Computed values

[r²SCAN] tetragonal ScFeC [P4_2/mmc], (101)-oriented surface: surface energy per unit area = 1.76 J/m2